Computed values

crystal & space group & case & theory & remark & CBM effective mass [m0] \\
\hline
Mo2S3Se & P3m1 & -3% biaxial strain in the (0001) plane & GGA-PBEsol & - & 0.45 \\
GeSi11 & P-4m2 & +3.6% biaxial strain in the (001) plane, other dimensions held & r²SCAN & - & 0.28 \\
SiCO$_{4}$ & C222$_{1}$, #20 & at 10 GPa & GGA-PBE & - & 0.65 \\
LaCuOSe & P4/nmm, #129 & - & r²SCAN & - & 0.57 \\
Sn$_{2}$CdS$_{3}$ & P-3m1, #164 & - & GGA-PBE & doubtful: the gap is so narrow that the bands may be inverted & 0.16 \\
Ag2TaNbO6 & R3 & at 6 GPa & GGA-PBEsol & - & 0.51 \\
GaAl$_{2}$P$_{3}$ & Cc, #9 & - & GLLB-SC & doubtful & 0.36 \\
SrHfO$_{3}$ & R3m, #160 & lattice parameters set to SrTiO$_{3}$ values & GGA-PBEsol & - & 0.45 \\
Mg$_{2}$HfSnO$_{6}$ & P4/mmm, #123 & - & GGA-PBEsol & - & 0.25 \\
Rb$_{2}$AgYCl$_{6}$ & Fm-3m, #225 & - & r²SCAN & - & 0.40 \\
Hf$_{3}$SnO$_{8}$ & Amm2, #38 & - & r²SCAN & - & 0.55 \\
Pb$_{2}$Se$_{2}$VO$_{8}$Cl & P2$_{1}$, #4 & at 4 GPa & GGA-PBEsol & - & 2.02 \\